Computed values

Pd₃Ru₂Sb₅ (#2); r2SCAN+rVV10; mass density 9.69 g/cm³; formation energy ΔEcp relative to the most competing phases 23 meV per atom; cohesive energy 4.41 eV per atom; Fermi-level density of states 0.46 per eV per atom
Cu₂PtTi (#119); r2SCAN; mass density 11.41 g/cm³; formation energy ΔEcp relative to the most competing phases 44 meV per atom; cohesive energy 5.01 eV per atom; Fermi-level density of states 0.49 per eV per atom
SnIrNiMnV₄ (#166); r2SCAN; mass density 9.18 g/cm³; formation energy ΔEcp relative to the most competing phases 103 meV per atom; cohesive energy 4.91 eV per atom; Fermi-level density of states 0.50 per eV per atom
Ti₄Cd₂N₃ (#166); r2SCAN; mass density 6.66 g/cm³; cohesive energy 5.29 eV per atom; Fermi-level density of states 0.437 per eV per atom